r2SCAN meta-GGA run on Ti2MoMn3 (P4/mmm) (remark: metallic, and in good metals electrons carry most of the heat) finished: Pugh's ratio B/G = 1.87, v_l = 6.56 km/s, transverse sound velocity = 3.67 km/s, mean sound velocity v_m = 4.08 km/s, Debye temperature (Θ_D) = 515 K, theoretical minimum κ_L = 1.4 W/mK